Crystal & Theory & Result \\
\hline
tetragonal krypton difluoride (112) on an orthorhombic calcium zirconate (010) substrate & r2SCAN+rVV10 with HSE06 band edges & valence band discontinuity ΔEv (positive if higher in KrF₂) -1.31 eV; conduction band discontinuity ΔEc (positive if higher in KrF₂) -2.30 eV \\
rhombohedral Bi₂GeTe₄(0001) on a cubic cadmium sulfide (111)A substrate & r2SCAN+rVV10 with HSE06 band edges & valence band discontinuity ΔEv (positive if higher in Bi₂GeTe₄) 0.471 eV; conduction band discontinuity ΔEc (positive if higher in Bi₂GeTe₄) -1.30 eV \\